According to G0W0@ωB97X-D3(BJ)//ωB97X-D3(BJ), gaseous AlMe2(GeH3) (name: (germyl)dimethylaluminium) has an IE of occupied level 1, numbered from the top with degenerate levels merged of 9.4 eV. According to PBEsol, wurtzite Al0.67Sc0.33N with Si on 8.33% of the cation sites and C on 8.33% of the anion sites (stress-free, one quasi-random Al28Sc16Si4C4N44 cell, uniform polarization reversal through the layered hexagonal structure) (remark: not checked against measurements) has an energy barrier to polarisation reversal, ΔEb of 109.8 meV per formula unit, an energy difference between the reversed and initial states at fixed dopant positions of 43.7 meV per formula unit and a ½ΔP on switching, c-axis component of 107.6 μC/cm2. At the PW6B95-D3(BJ)//ωB97X-D3(BJ) level, the gas-phase oxygen atom transfer reaction IrCl(CO)3 + N2O → IrOCl(CO)3 + N2 (remark: the same calculation in ωB97M-V missed its lab check on transition metals' reaction enthalpies; a species has a lower, rearranged form) shows a heat of reaction ΔH at 298 K of 22.0 kJ/mol. At the r²SCAN level, an In atom (neighbours O at 2.16, 2.20, 2.22, 2.23 and 2.26 Å; H at 2.34 Å; nearest metal Zn at 3.14 Å; 1.89 Å from the defect) at an O vacancy holding one H (charge 0; as H on metal; the missing O was bonded to 1 In, 2 Ga and 1 Zn; nearest metals Ga at 1.8 Å, In at 1.9 Å, Zn at 2.6 Å, Ga at 2.6 Å and In at 3.6 Å) in amorphous 1:2:1 indium-gallium-zinc oxide (remark: a learned potential made the glass; this form is never the stable one in HSE06) shows a s contribution to the local spin moment in the PAW sphere of 0.036 electrons, a p spin population ρp inside the atom's PAW sphere of 0.034 electrons and a l = 2 spin population in the atom's PAW augmentation sphere of 0.012 electrons. According to r²SCAN+rVV10, the band of the symmetric W-F stretch of F bonded to Mo and W (mixed with the Mo-F stretch of F bonded to Mo and W; one mode per cell) at the reacting site after the step WF4* → WF3* + F* (earlier: WF6 dissociates at its bond to F, then the fragment gives F to the face) on Mo(110) (clean) (1.1 nm² cell) (remark: not checked against measurements; the product may have lower forms) has an IR intensity per cell with the field normal to the surface of 3.0 km/mol. At the HSE06 level, Bi on La's site in hexagonal La2O3 in P-3m1 (net spin 1 μB at charge -1 and 0 μB at charge -2) (remark: one charge is never the lowest (negative U); the same atoms are lower as another defect; such barriers missed their lab check, and real ones can be far lower) shows a classical electron-capture energy barrier from the crossing of the configuration-coordinate curves, initial charge -1 of 0.03 eV and an electron capture barrier from Marcus theory (initial charge state -1) of 0.03 eV. According to rev-vdW-DF2, SiCl4 adsorbed on Ni/Si-terminated NiSi(111) precovered with 1.9 acac per nm² (1.54 nm² cell, acac: acetylacetonate) has a net Bader charge of the adsorbate of -0.02 e, a change in work function due to adsorption of 0.10 eV and an ω_max of the adsorbate (harmonic) of 591 cm⁻¹. At the transition-state theory on HSE06-D3(BJ)//r²SCAN+rVV10 level, the etch step (*O)SiF3 + HF(g) + HF(g) → *OH + HF(g) + SiF4(g) (HF breaking the last Si-O back bond, with a second HF as the proton's relay; once the site has reacted with 2 HF) on (101) α-cristobalite SiO2 bearing 4.9 NH2 groups per nm² (1.63 nm² cell) (remark: r2SCAN+rVV10 missed its lab check on barriers; a higher saddle may lie on the way; a lower path may exist; a proton is already shared or passed in the adsorbed state; other bonds change too; the surface is metastable, as it has a lower form) shows a log₁₀[k(25 °C)/s⁻¹] for reaction from the adsorbed complex of -18.5, a log₁₀[k(250 °C)/s⁻¹] for reaction from the adsorbed complex of -4.9 and a log₁₀[k(600 °C)/s⁻¹] for reaction from the adsorbed complex of 2.3.